When interstitial B at the Σ11 (113)[1-10] symmetric tilt grain boundary in L12 Al3Sc (0.9 at/nm² of solute) is calculated with DFT-PBEsol (remark: not checked against measurements), the most-stable-site segregation energy, bulk Al3Sc same-site reference, negative when bound is -1.48 eV.